First-principles data

crystal & space group & case & theory & remark & specific surface energy [J m-2] \\
\hline
Zr2CoGa8 & P4/mmm, No. 123 & (112) facet, no spin & r²SCAN & - & 1.04 \\
Cs2PaUO6 & Fm-3m, No. 225 & (211) facet & r²SCAN & - & 0.92 \\
ScAlTeO6 & P42nm, No. 102 & (110) facet & r²SCAN & - & 1.29 \\
tri-alpha-PbO2-type zinc tantalate & - & (001) facet & r²SCAN & - & 1.28 \\
Ra2BaNb2O8 & C2/c, No. 15 & (311) facet & r²SCAN & - & 0.58 \\
zinc cyanamide (ZnCN2) & R-3m, No. 166 & (01-12) facet & r2SCAN+rVV10 & - & 0.59 \\
CaAg2Si2 & I4/mmm, No. 139 & (112) facet & r²SCAN & - & 0.94 \\
CsBaSb & P63/mmc & (0001) surface & r²SCAN & may be polar & 0.34 \\
Cs4Hg3ZnIn2Ga2Te12 & C2/c, No. 15 & (111) facet & r²SCAN & - & 0.26 \\
Y5ZnSb4 & I4/m, No. 87 & (310) facet & r²SCAN & - & 0.60 \\
GdMnNi2Cu2 & Imm2, No. 44 & (110) facet & r²SCAN & - & 1.63 \\
K2Hf3O6(O2) & P21/m, No. 11 & (100) facet & r²SCAN & - & 0.20 \\
CuZn2Au3Si2Te8 & P-4 & (110) surface & r²SCAN & may be polar & 0.27 \\
TmScO3 & R-3 & (11-20) surface & r²SCAN & - & 1.48 \\
Cr3CN2 & P4/mmm, No. 123 & (102) facet & r²SCAN & - & 1.89 \\
magnesium nitride (Mg3N2) & C2/m, No. 12 & (10-1) facet & r²SCAN & - & 1.26 \\
HoAu & Cmcm, No. 63 & (010) facet & r²SCAN & - & 1.10 \\
Sc12Ti5N18 & P-1 & (212) surface & r²SCAN & - & 1.29 \\
Ta3B4 & Immm, No. 71 & (121) facet & r²SCAN & - & 2.75 \\
DyTaN2 & Pnma, No. 62 & (112) facet & r²SCAN & - & 1.74 \\
In2TiSe5 & C2/m, No. 12 & (001) facet & r²SCAN & - & 0.12 \\
bismuth telluride bromide (BiTeBr) & P3m1, No. 156 & (11-20) facet & r2SCAN+rVV10 & - & 0.51 \\
Ag2PdWS4 & P-42m, No. 111 & (110) facet & r²SCAN & may be polar & 0.38 \\
ordered MgTe0.5S0.5 & I-42d, No. 122 & (101) facet & r2SCAN+rVV10 & - & 0.70 \\
copper disulfide (CuS2) & Pnnm, No. 58 & (010) facet & r2SCAN+rVV10 & - & 0.48 \\
Y3Zn2Al2Si4 & P63/mmc, No. 194 & (0001) facet & r²SCAN & - & 0.97 \\
Sc3NbBe4Si4 & P-3m1, No. 164 & (01-14) facet & r²SCAN & - & 1.68 \\
ruarsite (RuAsS) & P21/c & (100) surface & r²SCAN & - & 1.27 \\
V2Mn5Co2Al3 & I-4m2, No. 119 & (107) facet & r²SCAN & - & 2.28 \\
CuPd3O4 & Pnnm & (011) surface & r2SCAN+rVV10 & - & 1.73 \\
SnGeSeS & R3m, No. 160 & (11-20) facet & r2SCAN+rVV10 & - & 0.47 \\
BeS & P42/mnm & (301) surface & r2SCAN+rVV10 & - & 0.69 \\